| Compound | Symmetry | System | Theory | Remark | Result |
|---|---|---|---|---|---|
| tetragonal Ca<sub>2</sub>IrPt<sub>3</sub>Ge<sub>4</sub> | P-4m2 | - | DFT-r2SCAN | - | magnitude of C<sub>Q</sub>(Ir) 33.3 MHz; Ir NQR frequency ν<sub>NQR</sub> (highest line) 16.6 MHz |
| interface of Al<sub>0.125</sub>Ga<sub>0.875</sub>P<sub>0.375</sub>Sb<sub>0.625</sub> with In<sub>0.1875</sub>Al<sub>0.8125</sub>As<sub>0.375</sub>P<sub>0.3125</sub>Sb<sub>0.3125</sub> (substrate: GaAs<sub>0.5625</sub>Sb<sub>0.4375</sub>(001)) | - | - | HSE06 + SOC | the electron barrier from the first layer into the second and hole barrier from the first layer into the second missed their lab checks | conduction band offset (second layer relative to the first layer) -0.126 eV |
| Ge3As2Te6 | R3m | - | HSE06 + SOC | - | 300 K thermoelectric power (TEP) without doping 46 μV/K |
| perovskite YGaO<sub>3</sub> | Pnma | N-for-O substitution, 8d (0.2, 0.55, 0.7), at the defect's most favourable chemical potentials | r2SCAN with HSE06 band edges | - | formation energy (charge +2, Fermi level at VBM) -0.26 eV |
| amorphous Sr<sub>0.8</sub>B<sub>0.2</sub>O<sub>1.1</sub>–GaN interface | - | - | DFT-r2SCAN | a learned potential made the glass | mass density of the insulator 4.084 g/cm3; high-frequency dielectric constant of the insulator 3.065 |
| tetragonal AgAuAl<sub>2</sub>Te<sub>4</sub> | I-4 | 197Au Mössbauer spectroscopy | r2SCAN+rVV10 | - | gold quadrupole splitting Δ 0.47 mm/s; V<sub>zz</sub> at the Au nucleus 4.44 ×10²¹ V/m²; EFG asymmetry (Au) 0.00 |
| BiIrSe | P213 | - | DFT-r2SCAN | - | magnitude of C<sub>Q</sub>(Ir) 91.5 MHz; Ir NQR frequency ν<sub>NQR</sub> (highest line) 45.8 MHz |
| cubic TiMnRuRh | F-43m | - | r2SCAN + SOC | - | μ<sub>orb</sub> of Ru (spins ∥ [110]) 0.002 μ_B; μ<sub>orb</sub> of Rh (spins ∥ [110]) 0.012 μ_B |